Crystal & System & Theory & Remark & Result \\
\hline
amorphous HfOF₂ & ligand transfer F* + Sn(acac)2 → acac* + SnF(acac), which hands acac to a top Hf atom (originally bonded to 6 F), 1.39 nm² cell & HSE06-D3(BJ)//r2SCAN+rVV10 & r2SCAN+rVV10 missed its lab check on barriers; a lower path may exist; a more strongly bound state lies off this path; one site of one small amorphous model & effective activation energy Ea,eff (largest uphill climb from any state to a later one, desorption included) 0.85 eV \\
outdiffusion of fluorine at the ZrSi₂(021) surface with Si termination & axes c < a < b, 1.6 F atoms/nm², from its most stable site up to 2.58 Å deep to that on the surface & r2SCAN+rVV10 on rescaled rev-vdW-DF2 geometries & not checked against measurements & overall activation energy (no ZPE) 0.39 eV \\
Ti(0001) with 3.4 Cl per nm² on its terrace & etch step *TiCl2 + *Cl → TiCl3(g) (the Ti is an adatom, and takes Cl from the terrace), 1.19 nm² cell & rev-vdW-DF2//r2SCAN+rVV10 & not checked against measurements; its electronic state is in doubt; r2SCAN+rVV10's magnetism here may be an artefact; the open-shell product is less sure & effective activation energy Ea,eff (largest uphill climb from any state to a later one, desorption included) 5.36 eV \\
boron ingress at the (110) face of rhodium & 1.6 B atoms/nm², from its most stable site up to 2.15 Å deep to that 2.15 to 4.3 Å deep & BEEF-vdW on rescaled rev-vdW-DF2 geometries & not checked against measurements; a host atom moved far off its site & overall activation energy (no ZPE) 1.93 eV \\
B out-diffusion at the W(110) surface & 1.8 B atoms/nm², from its most stable site up to 2.15 Å deep to that on the surface & BEEF-vdW on rescaled rev-vdW-DF2 geometries & not checked against measurements; a lower route may have been missed & overall activation energy (no ZPE) 1.45 eV \\
pristine β-Ga₂O₃(010) & etch step *OH + *OH → *O + H2O(g) (H2O forming from OH and a neighbouring OH; once the site has reacted with 2 HCl), 1.37 nm² cell & r2SCAN+rVV10 & not checked against measurements; a higher saddle may lie on the way; includes a rearrangement after desorption; the initial surface may have a lower form; the saddle covers only a later part of the step; the surface is metastable, as it has a lower form & largest forward energy span between any two states of the reaction profile, including desorption 2.50 eV \\
hydroxylated rutile-SnO₂(110) carrying 4.7 terminal OH nm⁻² and 4.7 bridging OH nm⁻² & reaction O-H* + Ti(NMe2)4 → O-Ti(NMe2)3* + HNMe2 (first ligand exchange), 1.29 nm² cell & r2SCAN+rVV10 & this method missed its lab check on barriers; no saddle was found; sensitive to the slab's thickness; the barrier from the intact adsorbed state is unknown; the path ends above the lowest product, and the step's own rise may be far lower & maximum uphill energy along the full pathway through desorption, from any state to any later one 0.81 eV \\
outdiffusion of oxygen at the ScSi(010) surface with Sc termination & axes c < a < b, the most weakly bound atom of an adsorbed layer of 5.2 O atoms/nm² (3 per cell), with the others left on the surface, from its most stable site 2.15 to 4.3 Å deep to that up to 2.15 Å deep & RPBE on rescaled rev-vdW-DF2 geometries & not checked against measurements; metastable, as a structure with a displaced host atom lies lower; the saddle leads to a state with a displaced host atom & overall activation energy (no ZPE) 0.63 eV \\
outward diffusion of nitrogen at the Mo/Si-terminated tetragonal MoSi₂(110) surface & the most weakly bound atom of an adsorbed layer of 9.3 N atoms/nm² (5 per cell), with the others left on the surface, from its most stable site 2.15 to 4.3 Å deep to that up to 2.15 Å deep & r2SCAN+rVV10 on rescaled rev-vdW-DF2 geometries & not checked against measurements; the layer reconstructs the surface, and other reconstructions may be lower & overall activation energy (no ZPE) 0.82 eV \\
monoclinic HfO₂(1̄11) surface, hydroxylated to 2.3 terminal OH nm⁻² and 2.3 bridging OH nm⁻², with 2.3 H₂O nm⁻² & reaction O-H* + Ti(OiPr)4 → O-Ti(OiPr)3* + iPrOH (first ligand exchange), 1.31 nm² cell & r2SCAN+rVV10 & this method missed its lab check on barriers; a higher saddle may lie on the way; includes a rearrangement after desorption & maximum uphill energy along the full pathway through desorption, from any state to any later one 0.72 eV \\
noncrystalline SiO₂ with a mixed termination of Me3SiO (2.1 per nm²) and OH (2.1 per nm²) & etch step (*O)3Si(OH) + HF(g) + NH3(g) → (*O)2SiF(OH) + *OH + NH3(g) (HF breaking the Si-O back bond, with NH3 as the proton's relay), at the Si that starts bonded to O at 1.60, O at 1.61, O at 1.62 and O at 1.65 Å, whose 1.61 Å bond breaks, 1.45 nm² cell & r2SCAN+rVV10 & this method missed its lab check on barriers; a better way to the gas may need less; a lower path may exist; a proton is already shared or passed in the adsorbed state; one patch of a glass that a learned potential made; one site of one small amorphous model & largest forward energy span between any two states of the reaction profile, including desorption 2.26 eV \\
H out-diffusion at the Ru(101̄0) surface & the most weakly bound atom of an adsorbed layer of 10.1 H atoms/nm² (7 per cell), with the others left on the surface, from its most stable site up to 2.15 Å deep to that on the surface & rev-vdW-DF2 & not checked against measurements & overall activation energy (no ZPE) 0.14 eV; ΔZPE‡ 0.03 eV; pre-exp. factor (300 °C) 8.8e+12 s⁻¹ \\